Calculated properties

Q: What does harmonic transition-state theory on rev-vdW-DF2 give for the surface reaction Zn(C₂H₅)(ads) + IrF₆(ads) → Zn(C₂H₅)F(ads) + IrF₅(ads) on Ir(111) (remark: this method missed its lab check on barriers; a lower minimum lies just before the saddle)?
A: The log10(kf/s⁻¹) at 200 °C, per site at unit coverages is 5.7, the log10(kf/s⁻¹) at 300 °C, per site at unit coverages is 7.0 and the log10(kf/s⁻¹) at 400 °C, per site at unit coverages is 7.9.

Q: What does harmonic transition-state theory on r2SCAN+rVV10//rev-vdW-DF2 give for the reaction Ru(cymene)(chd)* + O* → Ru(cymene)* + cyclo[CH(O)CH2CH2CHCHCH]* on Ru(10-15) (chd: 1,3-cyclohexadiene, cymene: p-cymene) (remark: the same calculation in rev-vdW-DF2 missed its lab check on barriers; the barrier may be far too high, as the path may not begin at the reactant's lowest pose)?
A: The log10(kf/s⁻¹) at 200 °C, per site at unit coverages is -19.8, the log10(kf/s⁻¹) at 300 °C, per site at unit coverages is -14.0, the log10(kf/s⁻¹) at 400 °C, per site at unit coverages is -9.9 and the lg(k_rev/s⁻¹) at 300 °C, site-normalised, unit coverages is -8.2.

Q: What does harmonic transition-state theory on RPBE//rev-vdW-DF2 give for COOH* dissociation to COH* + O* at the (110) surface of molybdenum?
A: The lg(k_fwd/s⁻¹) at 200 °C is 9.9, the lg(k_fwd/s⁻¹) at 300 °C is 10.5, the lg(k_fwd/s⁻¹) at 400 °C is 10.9 and the lg(k_rev/s⁻¹) at 300 °C, site-normalised, unit coverages is -3.1.

Q: What does harmonic transition-state theory on r2SCAN+rVV10//rev-vdW-DF2 give for scission of a ring bond in cyclo[C(O)CCHCHCHCCH₂CH₂]*, yielding CCHCHCHCCH₂CH₂CO*, on Rh(211) (remark: the same calculation in rev-vdW-DF2 missed its lab check on barriers; the slab's lower magnetic state isn't used)?
A: The lg(k_fwd/s⁻¹) at 200 °C is 3.7, the lg(k_fwd/s⁻¹) at 300 °C is 5.3, the lg(k_fwd/s⁻¹) at 400 °C is 6.5 and the log10 of the reverse rate constant in s⁻¹ at 300 °C is 0.2.

Task: estimate the harmonic transition-state theory on r2SCAN+rVV10//rev-vdW-DF2 result for the reaction cyclo[C(CH2CH3)CH2CH2CH2CH2]* → cyclo[C(CH2CH3)CH2CH2CH2CH]* + H* on Ni/Si-terminated NiSi(010) (axes b < a < c) (remark: the same calculation in rev-vdW-DF2 missed its lab check on barriers).
Answer: lg(k_fwd/s⁻¹) at 200 °C 2.2, lg(k_fwd/s⁻¹) at 300 °C 4.1, lg(k_fwd/s⁻¹) at 400 °C 5.4 and lg(k_rev/s⁻¹) at 300 °C, site-normalised, unit coverages -3.4

Task: estimate the harmonic transition-state theory on optB88-vdW//rev-vdW-DF2 result for splitting of chemisorbed MoO₂Cl into adsorbed MoOCl and an oxygen adatom on Si-terminated MoSi₂(112) with the tetragonal structure (remark: the same calculation in rev-vdW-DF2 missed its lab check on barriers; the surface itself rearranges; the saddle has no imaginary mode on a rigid slab).
Answer: lg(k_fwd/s⁻¹) at 200 °C 3.6, lg(k_fwd/s⁻¹) at 300 °C 5.2 and lg(k_fwd/s⁻¹) at 400 °C 6.3

Q: What does harmonic transition-state theory on RPBE//rev-vdW-DF2 give for the dissociation of adsorbed C₂H₆ into adsorbed C₂H₅ and H on the Al/Sc-terminated Al₃Sc(111) surface (remark: the reactant is unbound in this method, so this means little)?
A: The lg(k_fwd/s⁻¹) at 200 °C is -3.3, the lg(k_fwd/s⁻¹) at 300 °C is -0.6 and the lg(k_fwd/s⁻¹) at 400 °C is 1.3.

Task: estimate the harmonic transition-state theory on rev-vdW-DF2 result for the reaction Cu(Me-amd)* + O* → Cu(CH3NC(CH3)NCH2)* + OH* on Cu(111) (Me-amd: N,N'-dimethylacetamidinate) (remark: this method missed its lab check on barriers).
Answer: log10(kf/s⁻¹) at 200 °C, per site at unit coverages 5.9, log10(kf/s⁻¹) at 300 °C, per site at unit coverages 7.1, log10(kf/s⁻¹) at 400 °C, per site at unit coverages 8.0 and lg(k_rev/s⁻¹) at 300 °C, site-normalised, unit coverages 6.1